Calculated properties

* hydroxylated SnO$_2$(rutile)(110), 4.7 nm⁻² terminal / 4.7 nm⁻² bridging OH, with 0.8 nm⁻² OH → Br, 1.29 nm² slab cell: r²SCAN+rVV10 (remark: from a provisional projection; sensitive to the slab's thickness) mean Br-Sn ICOHP for added Br bonded to 1 Sn -4.28 eV, mean ICOBI per Br–Sn bond, added Br with 1 Sn neighbors 0.63